[Ta(OH)3(H2O)3]²⁺(aq), singlet with a distorted octahedral ligand arrangement | ωB97M-V/SMD//B3LYP-D4 with no outer waters | smallest Ta–O(hydroxide) Wiberg bond index (WBI) 1.05 | max Wiberg BO for Ta–hydroxo bonds 1.17 | Wiberg bond index for Ta–O(aqua) 0.38